Simulation summary

Formula & Case & Theory & Remark & Result \\
\hline
initially bare Ag(100), after adsorbing 24.1 F per nm² & removal of one surface atom as Ag(g), 1.33 nm² cell & r2SCAN+rVV10 & not checked against measurements; a rebuilt layer, which a real surface needn't reach; an upper bound & energy of removal at the most favourable site found, using surface ligands where any are needed 3.75 eV \\
α-germanium & Al_{Ge}–Li_{i}, at the measured lattice, charge 0, C3v symmetry, local vibrational mode: the highest of 4, shared by the defect's Al and Li & RPBE & - & harmonic frequency calculated in the 64-atom host supercell with one k-point 452 cm^-1 \\
Sn in place of one Si atom 5.0 Å below the Ni/Si-terminated NiSi(010) surface & axes b < a < c & r2SCAN+rVV10 on rescaled rev-vdW-DF2 geometries & the same calculation in rev-vdW-DF2 missed its lab check on pure metals & E_sub (Sn replacing Si, solid α-Sn and solid Si references) 1.41 eV \\
polar orthorhombic (Pca21) ZrO2 & (011) film at -1% biaxial strain, uniform polarization reversal with the polar and spacer layers swapping roles & r2SCAN+rVV10 & this method missed its lab check; real films switch at far lower fields & intrinsic Ec from the steepest slope of the path (forward) 10.3 MV/cm; ideal coercive field from the steepest point of the switching energy profile, backward 10.3 MV/cm \\